DFT results

A Zn atom (neighbours O at 2.04, 2.05, 2.17, 2.27 and 2.39 Å; H at 1.82 Å; nearest metal In at 3.10 Å; 1.82 Å from the defect) at interstitial H (charge -1; as H on metal; nearest metals Zn at 1.8 Å, In at 1.9 Å, Zn at 2.9 Å, Ga at 3.0 Å and Zn at 3.2 Å) in amorphous indium gallium zinc oxide with an atomic ratio of In:Ga:Zn = 1:1:2 was studied in r2SCAN (remark: such values missed their lab check; a learned potential made the glass; usually not the lowest form at this charge; the sign means little, as η is near 1), where its ⁶⁷Zn quadrupolar coupling constant C_Q equals -11.4 MHz and its EFG tensor asymmetry equals 0.90.
A Zn atom (bonded to 4 O at 1.92 to 2.03 Å) in amorphous indium gallium zinc oxide with an atomic ratio of In:Ga:Zn = 2:1:3 (undefected host, quenched structure no. 2) was studied in LAK on r2SCAN geometries (remark: such values missed their lab check; a learned potential made the glass), where its ⁶⁷Zn quadrupolar coupling constant C_Q equals 14.4 MHz.
Within r2SCAN with semicore states, a Zn atom (bonded to 4 O at 1.92 to 2.15 Å) in amorphous InGaZnO4 of low density (4.75 g/cm³) (defect-free, quenched sample 6) (remark: such values missed their lab check; a learned potential made the glass) is found to have a ⁶⁷Zn quadrupolar coupling constant C_Q of 27.6 MHz.
Within LAK on r2SCAN geometries, a Zn atom (bonded to 4 O; to 5 O without the defect; 2.65 Å from the defect) at interstitial H (charge +1; as a hydroxyl; nearest metals Zn at 2.3 Å, Ga at 2.4 Å, Zn at 2.7 Å, In at 2.8 Å and Ga at 2.9 Å) in amorphous indium gallium zinc oxide with an atomic ratio of In:Ga:Zn = 3:1:2 (remark: such values missed their lab check; a learned potential made the glass) is found to have a ⁶⁷Zn quadrupolar coupling constant C_Q of 16.6 MHz.
Within r2SCAN with semicore states, a Zn atom (bonded to 4 O at 1.89 to 2.03 Å) in amorphous indium gallium zinc oxide with an atomic ratio of In:Ga:Zn = 4:2:3 (undefected host, quenched structure no. 3) (remark: such values missed their lab check; a learned potential made the glass) is found to have a ⁶⁷Zn quadrupolar coupling constant C_Q of 15.4 MHz.
Within HSE06 on r2SCAN geometries, a Zn atom (bonded to 3 O; 2.64 Å from the defect) at interstitial H (charge -1; as a hydroxyl; nearest metals Zn at 2.3 Å, Zn at 2.6 Å, Zn at 2.6 Å, In at 2.7 Å and Ga at 3.0 Å) in amorphous In-Ga-Zn oxide (In:Ga:Zn = 5:1:3) (remark: such values missed their lab check; a learned potential made the glass; it may ionize in a larger cell; metals trap two of the electrons, and in HSE06 such forms are almost never as stable as charge +1) is found to have a ⁶⁷Zn quadrupolar coupling constant C_Q of -14.6 MHz.
Within r2SCAN, a Zn atom (bonded to 3 O; to 4 O without the defect; 2.76 Å from the defect) at interstitial H (charge -1; as a hydroxyl; nearest metals In at 2.4 Å, Zn at 2.5 Å, Zn at 2.6 Å, Zn at 2.8 Å and Zn at 2.9 Å) in amorphous indium-zinc oxide (1:3 In:Zn) (remark: such values missed their lab check; a learned potential made the glass; it may ionize in a larger cell; metals trap two of the electrons, and in HSE06 such forms are almost never as stable as charge +1; includes a lasting rearrangement of the glass; the sign means little, as η is near 1) is found to have a ⁶⁷Zn quadrupolar coupling constant C_Q of -20.0 MHz and an EFG tensor asymmetry of 0.94.
A Zn atom (bonded to 5 O; 2.50 Å from the defect) at an O vacancy (charge +2; the missing O was bonded to 1 In, 1 Ga and 2 Zn; nearest metals In at 2.4 Å, Zn at 2.5 Å, Zn at 2.8 Å, Ga at 3.0 Å and Ga at 3.3 Å) in amorphous indium gallium zinc oxide with an atomic ratio of In:Ga:Zn = 1:3:2 was studied in r2SCAN (remark: such values missed their lab check; a learned potential made the glass), where its ⁶⁷Zn quadrupolar coupling constant C_Q equals 22.9 MHz and its EFG tensor asymmetry equals 0.36.
A Zn atom (bonded to 4 O at 1.92 to 2.03 Å) in amorphous In-Ga-Zn oxide (In:Ga:Zn = 2:1:2) (defect-free, quenched sample 1) was studied in LAK on r2SCAN geometries (remark: such values missed their lab check; a learned potential made the glass), where its ⁶⁷Zn quadrupolar coupling constant C_Q equals -19.9 MHz.
A Zn atom (bonded to 5 O; to 4 O without the defect; 2.46 Å from the defect) at interstitial H (charge +1; as a hydroxyl; nearest metals Zn at 2.5 Å, Zn at 2.5 Å, Zn at 2.5 Å, In at 2.6 Å and Zn at 3.1 Å) in amorphous indium gallium zinc oxide with an atomic ratio of In:Ga:Zn = 1:3:6 was studied in LAK on r2SCAN geometries (remark: such values missed their lab check; a learned potential made the glass), where its ⁶⁷Zn quadrupolar coupling constant C_Q equals -10.8 MHz.
A Zn atom (bonded to 4 O; 2.73 Å from the defect) at interstitial H (charge -1; as a hydroxyl; nearest metals Zn at 2.2 Å, Zn at 2.3 Å, In at 2.5 Å, Zn at 2.7 Å and Zn at 2.9 Å) in amorphous indium gallium zinc oxide with an atomic ratio of In:Ga:Zn = 1:1:4 was studied in HSE06 on r2SCAN geometries (remark: such values missed their lab check; a learned potential made the glass; metals trap two of the electrons, and in HSE06 such forms are almost never as stable as charge +1; includes a lasting rearrangement of the glass), where its ⁶⁷Zn quadrupolar coupling constant C_Q equals 27.6 MHz.
Within HSE06 on r2SCAN geometries, a Zn atom (neighbours O at 2.02, 2.14, 2.19 and 2.29 Å; H at 1.64 Å; nearest metal Ga at 2.91 Å; 1.64 Å from the defect) at an O vacancy holding one H (charge -1; as H on metal; the missing O was bonded to 2 Ga and 1 Zn; nearest metals Ga at 1.2 Å, Ga at 1.8 Å, Zn at 2.5 Å, Ga at 3.3 Å and Ga at 3.3 Å) in amorphous gallium-zinc oxide (5:1 Ga:Zn) (remark: such values missed their lab check; a learned potential made the glass; metals trap two of the electrons, and in HSE06 such forms are almost never as stable as charge +1) is found to have a ⁶⁷Zn quadrupolar coupling constant C_Q of 29.2 MHz and an EFG tensor asymmetry of 0.10.
Within LAK on r2SCAN geometries, a Zn atom (bonded to 4 O; 3.41 Å from the defect) at an O vacancy holding two H (charge 0; as two H on metals; the missing O was bonded to 1 In, 1 Ga and 1 Zn; nearest metals Zn at 1.5 Å, Ga at 2.0 Å, In at 2.2 Å, Ga at 2.8 Å and Zn at 3.7 Å) in amorphous indium gallium zinc oxide with an atomic ratio of In:Ga:Zn = 2:1:1 (remark: such values missed their lab check; a learned potential made the glass) is found to have a ⁶⁷Zn quadrupolar coupling constant C_Q of -24.7 MHz.
A Zn atom (bonded to 4 O at 1.91 to 2.09 Å) in amorphous gallium-zinc oxide (2:1 Ga:Zn) (undefected host, quenched structure no. 1) was studied in r2SCAN with semicore states (remark: such values missed their lab check; a learned potential made the glass), where its ⁶⁷Zn quadrupolar coupling constant C_Q equals 27.1 MHz.
A Zn atom (neighbours O at 2.03, 2.04, 2.08 and 2.20 Å; H at 1.74 Å; nearest metal Zn at 2.87 Å; 1.74 Å from the defect) at an O vacancy holding one H (charge +1; as H on metal; the missing O was bonded to 2 In and 2 Zn; nearest metals In at 2.1 Å, Zn at 2.2 Å, Zn at 2.6 Å, In at 2.6 Å and Zn at 3.3 Å) in amorphous indium-zinc oxide (2:1 In:Zn) was studied in r2SCAN (remark: such values missed their lab check; a learned potential made the glass), where its ⁶⁷Zn quadrupolar coupling constant C_Q equals -15.6 MHz and its EFG tensor asymmetry equals 0.53.
A Zn atom (bonded to 4 O; 3.85 Å from the defect) at an O vacancy holding one H (charge +1; as H on metal; the missing O was bonded to 4 Zn; nearest metals Zn at 1.7 Å, Zn at 2.1 Å, Zn at 2.7 Å, Zn at 2.7 Å and Ga at 3.2 Å) in amorphous gallium-zinc oxide (1:5 Ga:Zn) was studied in LAK on r2SCAN geometries (remark: such values missed their lab check; a learned potential made the glass; the sign means little, as η is near 1), where its ⁶⁷Zn quadrupolar coupling constant C_Q equals 13.7 MHz.